compound	symmetry	system	functional	remark	result
triclinic Br3 I1 Li1 Mn1 Na1	P1, #1	-	vdW-DF-C09	-	harmonic mean of the directional hole effective masses 2.910 m0; maximum local spin moment 4.457 μ_B
Bi2SSeI2	Pm	sheet, 1 layer	r2SCAN+rVV10	-	harmonic mean of the directional hole effective masses 0.893 m0
trigonal Cu1 La1 Mg1 P2	P3m1, #156	-	r²SCAN	-	harmonic mean of the directional hole effective masses 0.418 m0
monoclinic O3 Sn2	C2/m, #12	-	r2SCAN+D3(BJ)-ATM	-	harmonic mean of the directional hole effective masses 1.027 m0
orthorhombic Ca2 Cl1 Cs2 F3 H2	Fmmm, #69	-	MS0	-	harmonic mean of the directional hole effective masses 1.097 m0
monoclinic Hf2 S10 Ti2 Zr1	C2/m, #12	-	SOGGA	-	harmonic mean of the directional hole effective masses 0.608 m0
monoclinic Ge1 Mg1 O6 Si1 Zn1	Cc, #9	-	GGA-PBEsol	doubtful	harmonic mean of the directional hole effective masses 3.737 m0
tetragonal Ag1 Ga1 Mg2 Se4	I-42m, #121	-	LDA	-	harmonic mean of the directional hole effective masses 0.340 m0
In2Se3S2	Cm	-	LDA	doubtful	harmonic mean of the directional hole effective masses 0.381 m0
SiGeS4	I41/a	-	LDA	-	harmonic mean of the directional hole effective masses 0.916 m0
trigonal Cl6 Co1 Li1 Rb2	P-3m1, #164	-	r²SCAN	doubtful	harmonic mean of the directional hole effective masses 4.628 m0
LiMnCl3	R-3	-	GGA-PBEsol	doubtful	harmonic mean of the directional hole effective masses 2.422 m0
Ra2ScSbO6	Fm-3m	-	r²SCAN	doubtful	harmonic mean of the directional hole effective masses 1.386 m0
tetragonal As4 Mg2 Si1 Sn1	I-4, #82	-	r²SCAN	-	harmonic mean of the directional hole effective masses 0.298 m0; polycrystalline shear modulus in the Voigt-Reuss-Hill approximation 28.63 GPa; Young's modulus E in the Hill approximation 74.02 GPa; MgSiAs₂–MgSnAs₂ mixing energy (I-42d endmembers as reference) 3.165 meV per atom; Poisson's ratio (Hill) 0.293; isotropic aggregate VP 4.919 km s⁻¹
orthorhombic Lu2 O4 S3 Y2	Amm2, #38	-	r²SCAN	-	harmonic mean of the directional hole effective masses 0.872 m0; Y₄S₃O₄–Lu₄S₃O₄ mixing energy (Amm2 endmembers as reference) -2.583 meV per atom
monoclinic Cl6 H1 Os1	C2/m, #12	-	r2SCAN+D3(BJ)	doubtful	harmonic mean of the directional hole effective masses 2.402 m0
monoclinic Ca3 Ge2 S8 Sr1	C2, #5	-	LDA	-	harmonic mean of the directional hole effective masses 0.843 m0
Al2Si2TeSe	P2/m	-	mTASK	-	harmonic mean of the directional hole effective masses 0.500 m0
triclinic As2 Ca1 P4 Sr1	P1, #1	-	r²SCAN	-	harmonic mean of the directional hole effective masses 0.467 m0; polycrystalline shear modulus in the Voigt-Reuss-Hill approximation 28.93 GPa; Young's modulus E in the Hill approximation 72.82 GPa; CaAsP₂–SrAsP₂ mixing energy (P-1 endmembers as reference) 6.838 meV per atom; Poisson's ratio (Hill) 0.259; isotropic aggregate VP 4.921 km s⁻¹
orthorhombic Ca4 Mg1 S4 Te1	Immm, #71	-	r²SCAN	-	harmonic mean of the directional hole effective masses 0.519 m0; polycrystalline shear modulus in the Voigt-Reuss-Hill approximation 37.62 GPa; Young's modulus E in the Hill approximation 92.60 GPa; Poisson's ratio (Hill) 0.231; isotropic aggregate VP 5.918 km s⁻¹; speed of sound (shear waves, polycrystal) 3.502 km s⁻¹
monoclinic S4 Te1 Zr1	P2/m, #10	two-dimensional crystal, 1 layer	EV93	doubtful	harmonic mean of the directional hole effective masses 0.340 m0
monoclinic Cu2 Ge1 In2 Se8 Si1	C2, #5	-	GGA-PBEsol	-	harmonic mean of the directional hole effective masses 0.269 m0; CuInSiSe₄–CuInGeSe₄ mixing energy (I-4 endmembers as reference) 0.561 meV per atom
Ga4SeS3	C2/m	-	rVV10	-	harmonic mean of the directional hole effective masses 0.264 m0; polycrystalline shear modulus in the Voigt-Reuss-Hill approximation 18.90 GPa; Young's modulus E in the Hill approximation 47.80 GPa; Poisson's ratio (Hill) 0.265
Li2YO6I	R-3	-	HISS	doubtful	harmonic mean of the directional hole effective masses 2.898 m0
orthorhombic Ba1 Ca1 P2 Sn1	Cmc2₁, #36	-	GGA-PBEsol	-	harmonic mean of the directional hole effective masses 0.332 m0
monoclinic Al1 Sc3 Se4 Te2	C2, #5	-	r²SCAN	-	harmonic mean of the directional hole effective masses 0.293 m0; polycrystalline shear modulus in the Voigt-Reuss-Hill approximation 28.47 GPa; Young's modulus E in the Hill approximation 71.27 GPa; maximum phonon frequency at Γ (simulation cell) 300.7 1/cm; Sc₂Se₂Te–Al₂Se₂Te mixing energy (Immm endmembers as reference) 22.15 meV per atom; Poisson's ratio (Hill) 0.252
orthorhombic Ca4 F4 S1 Te1	Cmmm, #65	-	HSE	-	harmonic mean of the directional hole effective masses 0.636 m0; Ca₂TeF₂–Ca₂SF₂ mixing energy (I4/mmm endmembers as reference) 22.61 meV per atom
orthorhombic Bi2 S3 Sb2 Se3	Pmc2₁, #26	two-dimensional crystal, 2 layers	r2SCAN+D3(BJ)+SOC	doubtful	harmonic mean of the directional hole effective masses 0.567 m0
TiHf3Se8	P2/m	-	r2SCAN+D3(BJ)	-	harmonic mean of the directional hole effective masses 0.223 m0
trigonal Al5 As6 In1	P31m, #157	-	TASK	-	harmonic mean of the directional hole effective masses 0.355 m0
monoclinic O12 Sc1 Y7	Pm, #6	-	r²SCAN	doubtful	harmonic mean of the directional hole effective masses 1.496 m0
monoclinic Ge2 Se1 Sn2 Te3	Cm, #8	-	GGA-PBEsol	doubtful: the gap is so narrow that the bands may be inverted	harmonic mean of the directional hole effective masses 0.093 m0